Calculated properties

An O atom (bonded to 1 Si at 1.64 Å and 2 Hf at 2.30 to 2.31 Å; 3.3 Å from the defect's centre; 0.9 Å into the amorphous HfO2 from the interface) at interstitial H (charge +1; 0.9 Å into the amorphous SiO2 from the interface) in a stack of non-crystalline HfO2 layer over a non-crystalline SiO2 underlayer was studied in HSE06 ΔSCF (remark: atoms' shifts narrowly missed their lab check; one small model of the interface), where its oxygen 1s binding energy minus its average over the interior of the amorphous HfO2 lacking the defect equals 1.01 eV.

Within r²SCAN ΔSCF on HSE06 geometries, an O atom (bonded to 1 H at 1.00 Å, 1 Ga at 1.87 Å and 1 In at 2.13 Å; bonded to the added H; 2.5 Å into the amorphous InGa3Zn2O8 from the interface) at a Ga vacancy with added H (charge -2; 3.0 Å into the amorphous InGa3Zn2O8 from the interface) in a stack of amorphous HfO2 on amorphous InGa3Zn2O8 (remark: atoms' shifts narrowly missed their lab check; one small model of the interface; includes a wider rearrangement of the stack; an unsure alignment) is found to have a ΔBE (O 1s, same atom, with defect minus without) of 1.26 eV.

An O atom (bonded to 2 Si at 1.61 to 1.62 Å with an angle of 133°; 5.0 Å from the defect's centre; 1.9 Å into the amorphous SiO2 from the interface) at an O vacancy (charge 0; 3.1 Å into the amorphous SiO2 from the interface) in a stack of non-crystalline Al2O3 layer over a non-crystalline SiO2 underlayer was studied in r²SCAN ΔSCF on HSE06 geometries (remark: atoms' shifts narrowly missed their lab check; one small model of the interface; includes this model's interface dipole), where its oxygen 1s binding energy minus its average over the interior of the amorphous Al2O3 lacking the defect equals 0.83 eV.

Within PBEsol ΔSCF on r²SCAN geometries, an O atom (bonded to 1 Ti at 1.85 Å and 2 Al at 1.98 to 2.00 Å; bonded to the added Ti; 3.9 Å into the amorphous Al2O3 from the electrode's outer plane) at Ti on Al's site (2.2 Å into the amorphous Al2O3 from the electrode's outer plane) in a stack of amorphous Al2O3 between TiN(001) electrodes with 5.2 more O per nm² (remark: atoms' shifts narrowly missed their lab check; one small model of the interface; the stack has a lower, rebuilt form) is found to have a ΔBE (O 1s, same atom, with defect minus without) of 0.17 eV, an initial-state part of the defect-induced O 1s BE shift (same atom, with vs. without the defect) of 1.02 eV and a final-state contribution to the O 1s core-level shift relative to the same atom without the defect of -0.85 eV.

Within HSE06 ΔSCF on r²SCAN geometries, an O atom (neighbours Ga at 1.84 Å (which has 4 O), Zn at 1.95 Å (4 O), In at 2.04 Å (5 O); 2.58 Å from the defect) at interstitial H (charge -1; as H on metal; nearest metals Zn at 1.7 Å, Ga at 1.7 Å, Zn at 2.6 Å, Ga at 3.2 Å and In at 3.3 Å) in amorphous In-Ga-Zn oxide (In:Ga:Zn = 1:1:2) (remark: not checked against measurements; a learned potential made the glass; usually not the lowest form at this charge; includes a lasting rearrangement of the glass; without the cell's charged background, about 0.2 eV higher per unit of positive charge) is found to have an O 1s BE shift vs. mean O BE of the defect-free film of -0.86 eV.

An O atom (neighbours Zn at 1.95 Å (which has 4 O), Zn at 2.12 Å (4 O), In at 2.19 Å (5 O), In at 2.35 Å (6 O); 2.2 Å from the defect) at an O vacancy (charge +2; the missing O was bonded to 1 In and 4 Zn; nearest metals Zn at 2.0 Å, Zn at 2.1 Å, Zn at 2.3 Å, In at 2.4 Å and Zn at 3.0 Å) in amorphous In-Zn oxide (In:Zn = 1:3) was studied in HSE06 ΔSCF on r²SCAN geometries (remark: not checked against measurements; a learned potential made the glass; includes a lasting rearrangement of the glass; without the cell's charged background, about 0.2 eV higher per unit of positive charge), where its O 1s BE shift vs. mean O BE of the defect-free film equals 0.08 eV.

Within LAK ΔSCF on r²SCAN geometries, an O atom (of a hydroxyl; neighbours Zn at 1.92 Å (which has 4 O), Zn at 2.03 Å (5 O), Zn at 2.15 Å (4 O); H at 0.973 Å; 0.97 Å from the defect) at interstitial H (charge +1; as a hydroxyl; nearest metals Zn at 2.4 Å, Zn at 2.5 Å, Zn at 2.7 Å, Zn at 2.8 Å and Ga at 3.1 Å) in amorphous In-Ga-Zn oxide (In:Ga:Zn = 3:1:2) (remark: a learned potential made the glass; without the cell's charged background, about 0.2 eV higher per unit of positive charge) is found to have an O 1s BE shift vs. mean O BE of the defect-free film of 1.97 eV.

Within LAK ΔSCF on r²SCAN geometries, an O atom (neighbours Ga at 1.98 Å (which has 5 O), In at 2.19 Å (4 O), In at 2.26 Å (6 O), In at 2.30 Å (5 O); 2.63 Å from the defect) at an O vacancy holding one H (charge +1; as H on metal; the missing O was bonded to 3 In and 1 Ga; nearest metals In at 2.1 Å, In at 2.1 Å, Ga at 2.4 Å, In at 2.6 Å and In at 3.6 Å) in amorphous In-Ga oxide (In:Ga = 3:1) (remark: not checked against measurements; a learned potential made the glass; without the cell's charged background, about 0.2 eV higher per unit of positive charge) is found to have an O 1s BE shift vs. mean O BE of the defect-free film of 0.36 eV.

Within r²SCAN ΔSCF, an O atom (bonded to 1 Mo at 1.93 Å and 1 Hf at 1.98 Å with an angle of 111°; 2.4 Å from the defect's centre; 2.0 Å into the monoclinic HfO2(010) from the electrode's outer plane) at interstitial H (4.1 Å into the monoclinic HfO2(010) from the electrode's outer plane) in a stack of monoclinic HfO2(010) sandwiched between Mo(110) electrodes with 5.6 additional O atoms/nm² (remark: atoms' shifts narrowly missed their lab check; one small model of the interface; includes a wider rearrangement of the stack; atoms move off their sites) is found to have a ΔBE (O 1s, same atom, with defect minus without) of -1.26 eV.

Within LAK ΔSCF on r²SCAN geometries, an O atom (bonded to 1 Si at 1.61 Å and 1 Ru at 2.04 Å with an angle of 146°; 2.1 Å from the defect's centre; 2.0 Å into the amorphous SiO2 from the electrode's outer plane) at an O vacancy (3.8 Å into the amorphous SiO2 from the electrode's outer plane) in a stack of Ru(0001)/a-SiO2/Ru(0001) stack with 1.1 extra O atoms per nm² (remark: atoms' shifts narrowly missed their lab check; one small model of the interface) is found to have a ΔBE (O 1s, same atom, with defect minus without) of -0.67 eV.

An O atom (bonded to 1 W at 1.94 Å and 2 Zr at 2.13 to 2.18 Å; 3.2 Å from the defect's centre; 2.0 Å into the orthorhombic Hf0.5Zr0.5O2 from the electrode's outer plane that the polarization points towards) at interstitial N (in the electrode's outer plane that the polarization points towards) in a stack of orthorhombic Hf0.5Zr0.5O2 between W(001) electrodes with 6.0 more O per nm² was studied in LAK ΔSCF on r²SCAN geometries (remark: atoms' shifts narrowly missed their lab check; one small model of the interface; the stack has a lower, rebuilt form; atoms move off their sites; the shift's zero is unsure by a few tenths of an eV), where its O 1s core-level binding energy shift, referenced to the mean line 3 to 5.5 Å from the metal in orthorhombic Hf0.5Zr0.5O2 without the defect equals 0.15 eV.

Within HSE06 ΔSCF on r²SCAN+rVV10 geometries, an O atom (bonded to C, and to Zr of the surface; O-C 1.29 Å, O-surface Zr 2.16 Å) of intact adsorbed CoCp(CO)2 on bare monoclinic ZrO2(-111) (coverage 0.75 per nm²) (remark: not checked against measurements; less sure, as electrons probably drifted into a level that the hole pulls down) is found to have a core-level O 1s binding-energy shift (relative to O bonded to C in gaseous CoCp(CO)2) of -3.07 eV.

Within PBEsol ΔSCF on HSE06 geometries, an O atom (bonded to 2 Si at 1.64 to 1.68 Å with an angle of 135°; 3.0 Å from the defect's centre; 0.4 Å into the Si from the interface) at a Si vacancy (charge -1; spin moment 1 μB; 2.1 Å into the Si from the interface) in a stack of SiO2-covered Si(001) strained by 1.5% in biaxial compression (remark: atoms' shifts narrowly missed their lab check; one small model of the interface; the mean of any spin-split line; includes this model's interface dipole) is found to have an oxygen 1s binding energy minus its average over the interior of the amorphous SiO2 lacking the defect of -2.10 eV.

Within r²SCAN ΔSCF on HSE06 geometries, an added O atom (bonded to 3 Ga at 1.90 to 1.92 Å; 1.2 Å into the GaN from the interface at the N face (000-1) of GaN) at an N dangling bond (backed by three Ga) with O in place of the N (charge 0; 1.2 Å into the GaN from the interface at the N face (000-1) of GaN) in a stack of Al2SiO5 on GaN(0001) (remark: atoms' shifts narrowly missed their lab check; one small model of the interface; includes this model's interface dipole) is found to have an oxygen 1s binding energy minus its average over the interior of the amorphous Al2SiO5 lacking the defect of -0.49 eV.

Within r²SCAN ΔSCF on r²SCAN+rVV10 geometries, an O atom (in C2H7O3Ti; bonded to C and Ti) of the adsorbed product of the step O-Ti(OMe)3* + H2O → O-Ti(OH)(OMe)2* + MeOH (earlier: Ti(OMe)4 monomer binds at O-H and loses OMe as MeOH) on hydroxylated (001) surface of anatase TiO2 with 4.7 terminal OH groups per nm² (coverage 0.78 × 10¹⁴ cm⁻²) (remark: not checked against measurements; the real surface's full reconstruction is left out; the product may have lower forms) is found to have a core-level O 1s binding-energy shift (relative to O bonded to C and Ti in gaseous Ti(OMe)4) of -0.10 eV, an initial-state part of the O 1s shift (relative to O bonded to C and Ti in gaseous Ti(OMe)4) of 1.15 eV and a final-state (screening) part of the O 1s shift (relative to O bonded to C and Ti in gaseous Ti(OMe)4) of -1.25 eV.

Within r²SCAN ΔSCF, the (Sr_Hf + Si_Hf) complex in monoclinic hafnium(IV) oxide (P21/c) (charge -2, atom: O with 1 Si at 1.66 Å, 1 Hf at 2.08 Å and 1 Sr at 2.41 Å, 1.7 Å from the defect) (remark: such values missed their lab check) is found to have an O 1s XPS chemical shift vs. the equivalent site in the defect-free crystal of 0.13 eV, an O 1s BE shift referenced to the mean over O sites in the pristine host of -0.11 eV, an O 1s initial-state CLS vs. the equivalent site in defect-free bulk of -0.23 eV and a final-state relaxation contribution to the O 1s BE shift from the perfect-lattice value at the same site of 0.36 eV.

Within HSE06 ΔSCF on r²SCAN geometries, an O atom (neighbours In at 2.06 Å (which has 4 O), In at 2.21 Å (6 O), In at 2.24 Å (5 O), In at 2.25 Å (6 O); 2.52 Å from the defect) at an O vacancy (charge +2; the missing O was bonded to 3 In and 1 Zn; nearest metals Zn at 2.2 Å, In at 2.4 Å, In at 2.5 Å, In at 2.6 Å and In at 3.0 Å) in amorphous indium gallium zinc oxide with an atomic ratio of In:Ga:Zn = 5:1:3 (remark: not checked against measurements; a learned potential made the glass; without the cell's charged background, about 0.2 eV higher per unit of positive charge) is found to have an O 1s BE shift vs. mean O BE of the defect-free film of 0.30 eV.

Within PBEsol ΔSCF on HSE06 geometries, an O atom (bonded to 3 Al at 1.73 to 1.94 Å; 1.9 Å from the defect's centre; 4.2 Å into the amorphous Al2O3 from the interface at the Ga face (0001) of Al0.25Ga0.75N) at an O vacancy (charge 0; 2.7 Å into the amorphous Al2O3 from the interface at the Ga face (0001) of Al0.25Ga0.75N) in a stack of Al2O3 on Al0.25Ga0.75N(0001) (remark: atoms' shifts narrowly missed their lab check; one small model of the interface; the glass has partly ordered; atoms move off their sites) is found to have an oxygen 1s binding energy minus its average over the interior of the amorphous Al2O3 lacking the defect of -0.55 eV, an oxygen 1s chemical shift excluding final-state screening, referred to the average photoemission line inside the amorphous Al2O3 film without the defect of -0.37 eV and a final-state shift ΔEFS(O 1s) vs. the mean line inside a-Al2O3 without the defect of -0.18 eV.

An O atom (bonded to 3 Ga at 1.86 to 1.95 Å; 2.5 Å from the defect's centre; 6.0 Å into the β-Ga2O3 from the other interface) at an O vacancy (charge 0; 6.0 Å into the β-Ga2O3 from the interface) in a stack of a-Al2O3/β-Ga2O3(-201) was studied in r²SCAN ΔSCF on HSE06 geometries (remark: atoms' shifts narrowly missed their lab check; one small model of the interface; the glass has partly ordered), where its O 1s binding-energy shift (ΔEB) with respect to the average line in the β-Ga2O3 without the defect equals 0.09 eV.

Within HSE06 ΔSCF, an O atom (bonded to 1 H at 0.97 Å, 1 Al at 1.88 Å and 1 Zn at 1.92 Å; bonded to the added H; 0.3 Å into the amorphous Al2O3 from the interface) at an O vacancy with added 2 H (charge +4; 0.3 Å into the amorphous InGaZn4O7 from the interface) in a stack of amorphous Al2O3 on amorphous InGaZn4O7 (remark: atoms' shifts narrowly missed their lab check; one small model of the interface; includes a wider rearrangement of the stack; an unsure alignment; atoms move off their sites; the passivant doesn't stay bonded at the defect) is found to have an oxygen 1s binding energy minus its average over the interior of the amorphous Al2O3 lacking the defect of 2.55 eV.

An O atom (bonded to 1 H at 0.97 Å, 1 Ga at 1.86 Å and 1 In at 2.35 Å; bonded to the added H; 6.3 Å into the amorphous InGaZnO4 from the interface) at C on O's site with added H (charge +5; 5.2 Å into the amorphous InGaZnO4 from the interface) in a stack of non-crystalline SiO2 layer over a non-crystalline InGaZnO4 underlayer was studied in r²SCAN ΔSCF on HSE06 geometries (remark: atoms' shifts narrowly missed their lab check; one small model of the interface; includes a wider rearrangement of the stack; an unsure alignment; atoms move off their sites), where its oxygen 1s binding energy minus its average over the interior of the amorphous InGaZnO4 lacking the defect equals 1.58 eV.

Within HSE06 ΔSCF on r²SCAN geometries, the O atom (of those within 4 Å) whose 1s level changes most at an O vacancy (charge 0) in amorphous In-Zn-O with In:Zn = 2:1 (remark: not checked against measurements; a learned potential made the glass; some sites may ionize in a larger cell; some sites aren't minima in HSE06; some sites include a lasting rearrangement of the glass) is found to have an O 1s core-level shift (CLS) averaged over 23 sites and referenced to the mean O binding energy in the defect-free film of -0.12 eV, an Eb(O 1s, lowest of 23 sites) − Eb(O 1s, defect-free film mean) of -1.03 eV, an O 1s core-level shift (CLS) from the mean O 1s BE of the defect-free film, maximum across 23 sites of 0.41 eV, a 1σ spread of the O 1s core-level binding-energy shift over 23 sites of 0.32 eV, an O 1s BE shift vs. the defect-free film's O mean (average of the 7 sites with 3 In as bonded neighbors) of -0.27 eV and an O 1s XPS binding energy shift from the oxygen average of the defect-free film, mean of the 6 sites coordinated to 3 In and 1 Zn of 0.12 eV.

An O atom (bonded to 1 H at 1.00 Å, 1 Zn at 1.99 Å and 1 In at 2.08 Å; bonded to the added H; 2.1 Å into the amorphous InGaZn4O7 from the interface) at N on O's site with added H (charge +6; 4.0 Å into the amorphous InGaZn4O7 from the interface) in a stack of non-crystalline HfO2 layer over a non-crystalline InGaZn4O7 underlayer was studied in PBEsol ΔSCF on HSE06 geometries (remark: atoms' shifts narrowly missed their lab check; one small model of the interface; includes a wider rearrangement of the stack; an unsure alignment; atoms move off their sites), where its ΔBE (O 1s, same atom, with defect minus without) equals 1.66 eV, its initial-state part of the defect-induced O 1s BE shift (same atom, with vs. without the defect) equals 0.88 eV and its final-state contribution to the O 1s core-level shift relative to the same atom without the defect equals 0.78 eV.

Within r²SCAN ΔSCF on HSE06 geometries, an O atom (bonded to 3 Al at 1.71 to 1.86 Å; 6.0 Å into the amorphous Al2O3 from the interface) in a stack of Al2O3/Ga-terminated GaSb(001) (remark: atoms' shifts narrowly missed their lab check; one small model of the interface) is found to have an O 1s CLS vs. mean BE inside a-Al2O3 of -0.29 eV.